Computed values

transition-state theory on r2SCAN+rVV10 (no better than guessing on published processes) run on bare Cu(111) versus methylated amorphous SiO2 (a model of SiOCH), with 2.8 Si-CH3 and 1.4 OH per nm², initial uptake of TiBr4 after the inhibitor (dimethylamino)trimethylsilane (100 Pa; a layer with a one-molecule gap in each cell wherever it stays, which leaves SiOCH with none), precursor at 10 Pa (remark: this method missed its lab check on sticking probabilities; first steps on ideal surfaces, not a film's selectivity; one patch of a glass that a learned potential made; the limits are for a further step that takes 1 s or no time; the slab may have a lower form; this approach missed its lab check on selectivity; uptake on Cu(111) is rough) finished: lower limit of log10 of the uptake-rate ratio Cu(111)/SiOCH at 400 °C = 1.8, lower limit of log10 of the uptake-rate ratio Cu(111)/SiOCH at 550 °C = -0.7, upper bound of log_10(r_Cu(111)/r_SiOCH), r = uptake rate, at 400 °C = 4.1, upper bound of log_10(r_Cu(111)/r_SiOCH), r = uptake rate, at 550 °C = 4.1